Sr2IrCuC in P4/mmm was studied in r2SCAN, where its density of electronic states at ε_F equals 0.35 per eV per atom. NbVCAs in P-3m1 was studied in r2SCAN, where its density of electronic states at ε_F equals 0.46 per eV per atom. CePt2Zn in P6_3/mmc was studied in r2SCAN, where its density of electronic states at ε_F equals 1.19 per eV per atom. Lu2AlSi2 in Immm was studied in r2SCAN, where its density of electronic states at ε_F equals 0.44 per eV per atom. Within r2SCAN, ScIrIn2 in Cmcm is found to have a density of electronic states at ε_F of 0.48 per eV per atom. Within r2SCAN, Ba2Pd3AuGe4 in P-4m2 is found to have a density of electronic states at ε_F of 0.50 per eV per atom. Within r2SCAN, Zr2CrSi2 in C2/m is found to have a density of electronic states at ε_F of 0.41 per eV per atom. Within r2SCAN, PtCu3 in Pm-3m is found to have a density of electronic states at ε_F of 0.39 per eV per atom. Within r2SCAN, Cr3Ni7 in C2/m is found to have a density of electronic states at ε_F of 1.13 per eV per atom. Within r2SCAN, ScZr3Ti2 in P-62m is found to have a density of electronic states at ε_F of 0.70 per eV per atom. Within r2SCAN, ZrAg4Zn5 in P4/mmm is found to have a density of electronic states at ε_F of 0.34 per eV per atom. La6Sb3AsS2 in C2/m was studied in r2SCAN+rVV10, where its density of electronic states at ε_F equals 0.37 per eV per atom. Y4RuCu2Zn in R-3m was studied in r2SCAN, where its density of electronic states at ε_F equals 0.66 per eV per atom. Sc3PdN in Pm-3m was studied in r2SCAN, where its density of electronic states at ε_F equals 0.80 per eV per atom. L12 trititanium aluminide was studied in r2SCAN, where its density of electronic states at ε_F equals 0.95 per eV per atom. Within r2SCAN, CoZnSb in Pnma is found to have a density of electronic states at ε_F of 0.60 per eV per atom.